Computed values

According to RPBE//rev-vdW-DF2, the reaction Al(N(CH3)2)2(acac)* → Al(N(CH3)2)2* + acac* on Al/Rh-terminated RhAl(110) (acac: acetylacetonate) (remark: this method puts whole depositions too far uphill) has a ΔE_rxn (species adsorbed separately) of 0.09 eV.